First-principles data

crystal	symmetry	functional	remark	result
Σ11 (441)/(-2-25)[1-10] asymmetric tilt grain boundary in rock-salt TiN	-	r²SCAN	-	shortest N-N distance 2.53 Å; shortest N-Ti distance 1.90 Å; shortest Ti-Ti distance 2.73 Å
the (30-32) twin boundary in WC-type TaN	-	r²SCAN	a lower structure may exist	shortest N-N distance 2.70 Å; shortest N-Ta distance 1.99 Å; shortest Ta-Ta distance 2.84 Å
the Σ3 (55-1)/(117)[1-10] asymmetric tilt grain boundary in rock-salt ZrN	-	r²SCAN	may include another fault beside the boundary; a lower structure may exist	shortest N-N distance 2.78 Å; shortest N-Zr distance 2.15 Å; shortest Zr-Zr distance 3.05 Å
Zn3N2	Ia-3	rev-vdW-DF2	-	shortest N-N distance 3.333 Å; shortest N-Zn distance 2.000 Å; shortest Zn-Zn distance 2.712 Å
anosovite-type tritantalum pentanitride	-	rev-vdW-DF2	-	shortest N-N distance 2.646 Å; shortest N-Ta distance 1.954 Å; shortest Ta-Ta distance 3.006 Å